DFT results

Q: What does WC give for Ag substituting for Pd in K2PdF3Cl (space group Amm2) (1 in 4)?
A: The computed E_gap (HOMO-LUMO) is 0.417 eV.